Formula & Symmetry & System & Method & Remark & Result \\
\hline
gas-phase dissociation Zr(OMe)2 → Zr(OMe) + OCH3 & - & - & ωB97M-V//ωB97X-D3(BJ) & not checked against measurements; a ground state's spin is unsure; spin-contaminated & bond cleavage energy at 0 K 4.85 eV \\
Si & - & carbon–tin complex (C_i–Sn_Si), in its lowest form at each charge & r²SCAN & - & min eig(Pij), elastic dipole tensor, q = +1, EF − E_VBM = 0 (positive for expansion) 1.2 eV; second-largest principal value of the elastic dipole tensor Pij at q = +1 with the Fermi level at the valence band edge (positive sign for expansion) 13.5 eV; most positive principal value of the elastic dipole tensor for charge state +1, Fermi level pinned at the VBM (positive for an expansive defect) 22.6 eV \\
BN & F-43m & interstitial Zr, in the lowest form on its migration path & GGA-PBEsol & not checked against measurements & min eig(Pij), elastic dipole tensor, q = +2, EF − E_VBM = 0 (positive for expansion) 47.1 eV; second-largest principal value of the elastic dipole tensor Pij at q = +2 with the Fermi level at the valence band edge (positive sign for expansion) 60.5 eV; most positive principal value of the elastic dipole tensor for charge state +2, Fermi level pinned at the VBM (positive for an expansive defect) 85.3 eV \\
monoclinic Ga2O3 & - & titanium-for-gallium substitution (TiGa), octahedral Ga site, charge +1, no free-carrier scattering, 1e20 defects/cm³, averaged over directions & HSE06 (partly with r²SCAN force constants) + T-matrix and Boltzmann transport & the same calculation in r2SCAN missed its lab check on dopants that give free carriers; the change in the bonds probably reaches beyond the atoms calculated & κL (300 K, defect mass perturbation only) 16.1 W/m·K \\
4H-SiC & P63mc & vacancy of Si next to interstitial F, 4H polytype, charge 0, spin 3/2, on the hexagonal site of Si, about Cs symmetry & r²SCAN on HSE06 geometries & such values missed their lab check; a state with opposed spins is lower; not HSE06's ground state; not corrected for spin contamination; values under 150 MHz may be the supercell's & axial ZFS DSS from the spin-spin interaction alone 1382 MHz; unsigned ZFS E value (electron spin dipolar term only) 11 MHz \\
amorphous InGaZnO_x (In/Ga/Zn molar ratio 1/3/6) & - & Zn atom (neighbours O at 1.90 and 1.92 Å; nearest metal Zn at 2.83 Å; 1.67 Å from the defect) with the most spin in its sphere at an O vacancy (charge +1; the missing O was bonded to 1 Ga and 3 Zn; nearest metals Zn at 1.7 Å, Zn at 1.7 Å, Zn at 2.5 Å, Ga at 2.8 Å and Zn at 3.1 Å) & HSE06 on r²SCAN geometries & a learned potential made the glass; this form is never the stable one in HSE06 & integrated s spin density within the atom's PAW sphere 0.103 electrons; np↑ − np↓ within the atomic PAW sphere 0.062 electrons; on-site d spin population (PAW sphere) 0.004 electrons \\
alpha-quartz SiO2 & P3221 & chromium-for-silicon substitution (CrSi), charge 0, spin 1, about C2 symmetry, nucleus: O with 2 Si at 1.61 to 1.62 Å, 3.53 Å from the atom with the most spin, mean of 2 alike & HSE & - & Fermi contact hyperfine coupling a_iso of ¹⁷O -0.53 MHz; ¹⁷O anisotropic hfi parameter (A∥ − a)/2 -0.28 MHz; e²qQ/h for ¹⁷O -5.43 MHz; asymmetry parameter η 0.19; net unpaired spin inside the atomic Voronoi polyhedron 0.001 electrons; Np↑ − Np↓ in the atom's PAW sphere 0.001 electrons \\
polar orthorhombic (Pca21) HfO2 with Sr on 3.12% of the cation sites and compensating vacancies on 1.56% of the O sites & - & (001) film at -3% biaxial strain, one quasi-random Hf31SrO63 cell & r²SCAN+rVV10 & not checked against measurements & a-axis lattice parameter 5.086 Å; lattice parameter b 4.872 Å; unit-cell dimension along the c axis 5.172 Å \\
gaseous c-C3F6⁻ & - & doublet, anion of: hexafluorocyclopropane & ωB97X-D3(BJ) & - & Hirshfeld atomic charge of each F -0.17 e; Hirshfeld atomic charge of each C 0.01 e; unpaired spin population on each fluorine from Hirshfeld analysis 0.08; unpaired spin population on each carbon from Hirshfeld analysis 0.18 \\
H transfer to the surface, SiHOC(CH3)(CHC(CH3)(O))* → SiOC(CH3)(CHC(CH3)(O))* + H*, on Ni(111) & - & - & optB88-vdW//rev-vdW-DF2 & the same calculation in rev-vdW-DF2 missed its lab check & barrier height from the adsorbed reactant to the transition state 0.48 eV \\
gas-phase reaction MoF4 + NH3 → MoF3(NH2) + HF & - & - & CCSD(T)//PBE0-D3(BJ) & not checked against measurements; the saddle lies below the separated products; the barrier from the reactants' complex may be much higher & ΔH‡ (298 K), one step, relative to separated reactants 12.9 kJ mol⁻¹ \\
the gas-phase dissociative ionization e⁻ + MeNHNH2 → NH2NHCH2⁺ + H + 2 e⁻ & - & parent molecule: methylhydrazine & B2GP-PLYP-D3(BJ)//ωB97X-D3(BJ) & this method's mean absolute error is over its lab check's limit & thermochemical threshold Eth(0 K) 9.76 eV \\